First-principles data

Formula & Space group & Functional & Electronic density of states near the Fermi level (within about 0.2 eV) [states/eV per atom] \\
\hline
WZr$_{2}$ & Cmmm, orthorhombic & DFT (PBEsol) & 1.328 \\
Pt$_{3}$Mg$_{3}$As$_{4}$ & P-43m, cubic & DFT (PBE) & 0.522 \\